Calculated properties

Calculations on one Xe atom in TiSi2O6 glass with r2SCAN+rVV10 (remark: not checked against measurements; a learned potential made the glass; in some cells counted from a lower form of the glass) yield a dissolution energy at the most favourable site (referenced to the free gas, negative for binding, 5-cell median) of -0.25 eV and an E_sol + ΔZPE (lowest-energy site, free-gas reference, negative if bound, median of 5 cells) of -0.24 eV.